## C₁₃H₁₁CuN₃O₅S [No. 1]
HSE06 results
calculated smallest direct band-gap energy Eg,dir: 3.53 eV